{"compound": "Ru2CuAl6", "space_group": "C2/m", "system": "at 10 GPa", "method": "optB86b-vdW", "density of states within about 0.2 eV of the Fermi level [states/eV per atom]": 0.205}